Relaxed structures from a DFT study of a free-standing 0.83 nm diameter [10-10] nanowire of WC (P-6m2); 26 atoms per repeat

They can include metastable forms, forms that only their symmetry keeps from distorting, and reference structures, such as a clean host or a free molecule. Many lattices were held, and may come from another functional.

A wire (13 C and 13 W atoms, spin-polarized), relaxed in r2SCAN:
26
Lattice="5.0513 0 0 0 18.7 0 0 -9.35 16.1947" pbc="T F F"
W 4.938 2.604 5.305
C 3.432 3.969 5.324
W 4.873 5.452 5.307
C 3.473 6.848 5.465
C 0.954 1.377 6.349
W 2.613 2.476 6.639
C 0.787 3.962 6.619
W 2.477 5.312 6.621
C 0.846 6.79 6.697
W 2.503 8.054 6.74
C 3.431 1.334 8.097
W 0.054 2.449 8.097
C 3.309 3.936 8.097
W 5.014 5.314 8.097
C 3.333 6.76 8.097
W 0.1 8.072 8.097
C 0.846 6.79 9.497
W 2.503 8.054 9.454
W 2.613 2.476 9.556
C 0.787 3.962 9.575
W 2.477 5.312 9.574
C 0.954 1.377 9.846
C 3.473 6.848 10.73
W 4.938 2.604 10.889
C 3.432 3.969 10.87
W 4.872 5.452 10.888
